First-principles data

K3Na2InO4 (P21/c) by r²SCAN => mean Bader basin volume (K) 20.3 Å³, mean Bader basin volume (Na) 9.1 Å³, mean Bader basin volume (In) 15.6 Å³, mean Bader basin volume (O) 20.5 Å³
Hf6MnGa2 (P-62m) by r²SCAN => mean Bader basin volume (Hf) 17.8 Å³, mean Bader basin volume (Mn) 21.1 Å³, mean Bader basin volume (Ga) 23.6 Å³